Calculated properties

* HfPd$_{3}$Au$_{2}$ [No. 65]: r2SCAN interband ε$_{2}$ averaged over 800–2500 nm 23
* LaCr$_{3}$Ti$_{4}$O$_{12}$ [No. 204]: r2SCAN+U La 5d electron count per atom (filled states) 1.1, mean energy of the filled lanthanum 5d states measured from the Fermi level -5.92 eV, La 4f electron count per atom (filled states) 0.2, mean energy of the filled lanthanum 4f states measured from the Fermi level -4.56 eV, Cr 3d electron count per atom (filled states) 4.4, mean energy of the filled chromium 3d states measured from the Fermi level -2.49 eV
* K$_{4}$Ce$_{3}$ZrS$_{8}$ [No. 166]: r2SCAN+rVV10 site-projected magnetic moment of Ce 1.03 Bohr magnetons, site-projected magnetic moment of Zr 0.38 Bohr magnetons
* SmPtF$_{7}$ [No. 14]: r2SCAN hole effective mass at 7° from the normal to the bc plane 5.5 mₑ, m$_{h}$* (∥ b) 10 mₑ, m* of holes at 7° from the c-axis 13 mₑ
* CoK₂RbO₄ [I4̄2m]: r2SCAN+U cell volume per atom 18.5 Å³ per atom
* AgMg$_{2}$AlS$_{4}$ [No. 121]: HSE06 computed min. direct gap 3.74 eV, computed E$_{g}$ (with SOC) 3.52 eV
* Tl$_{2}$MoOF$_{5}$ [No. 107]: r2SCAN+U+rVV10 net magnetization 0.075 T
* GdRh$_{3}$B$_{2}$ [No. 191]: r2SCAN CIE L* 76, color coordinate a* 3, b* (CIELAB color) 6, CIELAB chroma C* 7
* Rb2K2IrO4 [C2/m]: r2SCAN Ir–O nearest-neighbor distance 1.92 Å, K–O nearest-neighbor distance 2.64 Å, Rb–O nearest-neighbor distance 2.85 Å
* BaLa$_{2}$Rh$_{9}$ [No. 166]: r2SCAN CIE L* 83, color coordinate a* 1, b* (CIELAB color) 5, CIELAB chroma C* 5
* wurtzite MgSe [P63mc]: HSE06 computed E$_{g}$ 3.69 eV [lab value: MgSe (zincblende, F-43m): band gap 4.0 eV]
* tungsten difluoride dioxide [No. 26]: r2SCAN+rVV10 mean Bader atomic volume of tungsten 8.9 Å^3, mean Bader atomic volume of oxygen 15.3 Å^3, mean Bader atomic volume of fluorine 16.1 Å^3
* ScPtAg2 [I4/mmm]: r2SCAN total DOS at the Fermi energy calculated with SOC 0.34 per eV per atom
* Mn3NiRh4 [Pmmm]: r2SCAN interband ε$_{2}$ averaged over 800–2500 nm 54
* Mg$_{2}$Ir$_{3}$PtSn$_{4}$ [No. 115]: r2SCAN heat of formation -0.20 eV per atom
* SrCd$_{2}$Br$_{6}$·8H$_{2}$O [No. 18]: r2SCAN+rVV10 electron density-of-states effective mass 0.41 mₑ, effective density of states at the conduction band edge at 300 K 6.5e+18 per cm³, energy difference between the first and second conduction bands 0.11 eV, m$_{h}$ 3.5 mₑ, hole density-of-states effective mass 5.6 mₑ, hole effective density of states (Nv) at 300 K 3.3e+20 per cm³